crystal & symmetry & case & theory & mean density of states in a window of roughly ±0.2 eV centred on E$_{F}$ [states/eV per atom] \\
\hline
Mg3Au2In & P4/mmm & (110) surface, 9.4 Å film & DFT (PBEsol) & 0.374 \\